## 4H-carborundum in P6_3mc, No. 186, pair made of a C-on-Si antisite and a substitutional Ge impurity at the Si site, 4H, q = 0, Si site with 4 C at 1.89–1.90 Å and Si site with 4 C at 1.88–1.89 Å
r²SCAN results
remark: such values missed their lab check
C 1s initial-state CLS (binding-energy scale, perfect-crystal reference) of one atom at a distance of 1.0 Å from the defect centre: 0.97 eV
C 1s initial-state CLS (binding-energy scale, perfect-crystal reference) of one atom at a distance of 1.5 Å from the defect centre: 3.59 eV
C 1s initial-state CLS (binding-energy scale, perfect-crystal reference) of one atom at a distance of 2.2 Å from the defect centre: 0.00 eV
initial-state E_B(defective) − E_B(pristine) for C 1s, averaged over 2 atoms 2.3 Å from the defect center: 0.81 eV
initial-state E_B(defective) − E_B(pristine) for Si 2p, averaged over 2 atoms 2.6 Å from the defect center: -0.03 eV
mean C 1s BE shift vs. defect-free bulk in the initial-state approximation (2 atoms 3.1 Å from the defect centre, lower-valued of 2 groups at this distance): 0.12 eV